Calculated properties

r2SCAN+rVV10 gives t-Hf0.5Zr0.5O2:Sc (P42/nmc) with 6.25% Sc on the cation sublattice and 1.56% charge-compensating V_O on the O sublattice (in-plane lattice fixed to the polar phase's (001) plane at 0% biaxial strain, most stable orientation of this phase, one Hf15Zr15Sc2O63 special quasirandom structure) (remark: this method missed its lab check; linear only in small fields; functionals disagree widely) a mean static permittivity (at fixed strain) of 60.1, a static permittivity normal to the film (at fixed strain, with its fourfold axis in the film's plane) of 78.8, a lowest principal static permittivity (at fixed strain) of 18.7, a middle principal static permittivity (at fixed strain) of 77.7 and a highest principal static permittivity (at fixed strain) of 84.0.

PBEsol gives tetragonal (P42/nmc) ZrO2 with Nb on 12.5% of the cation sites and N on 6.25% of the anion sites (stress-free, one quasi-random Zr28Nb4O60N4 cell) (remark: the same calculation in r2SCAN+rVV10 missed its lab check; the tetragonal cell is distorted, and is tetragonal only on average) a mean static permittivity (at fixed strain) of 42.9, a lowest principal static permittivity (at fixed strain) of 20.9, a middle principal static permittivity (at fixed strain) of 51.0 and a highest principal static permittivity (at fixed strain) of 56.6.